Calculated properties

Within r2SCAN+rVV10, Ag5AuTe6 (space group C2/m) is found to have a plasma frequency of 5.15 eV, a rms Fermi velocity of 7.31 ×10⁵ m/s, a resistivity times mean free path of 14.3 ×10⁻¹⁶ Ω m², a lowest plasma frequency of 4.11 eV, a highest plasma frequency of 5.80 eV and a resistivity times mean free path along best axis of 11.8 ×10⁻¹⁶ Ω m².
Within r²SCAN, Mg5Au3Sn (space group P6_3/mcm) is found to have a plasma frequency of 5.04 eV, a rms Fermi velocity of 8.03 ×10⁵ m/s, a resistivity times mean free path of 17.1 ×10⁻¹⁶ Ω m², a lowest plasma frequency of 4.85 eV, a highest plasma frequency of 5.39 eV and a resistivity times mean free path along best axis of 15.3 ×10⁻¹⁶ Ω m².
Within r²SCAN, Sc3Co4Al (space group Pmmm) is found to have a plasma frequency of 2.48 eV, a rms Fermi velocity of 3.40 ×10⁵ m/s, a resistivity times mean free path of 28.9 ×10⁻¹⁶ Ω m², a lowest plasma frequency of 2.30 eV, a highest plasma frequency of 2.81 eV and a resistivity times mean free path along best axis of 21.7 ×10⁻¹⁶ Ω m².
Within r²SCAN, Mn2TaGa (space group Fm-3m) is found to have a plasma frequency of 3.97 eV, a rms Fermi velocity of 3.53 ×10⁵ m/s, a resistivity times mean free path of 11.9 ×10⁻¹⁶ Ω m² and a spin polarisation of current of 14 %.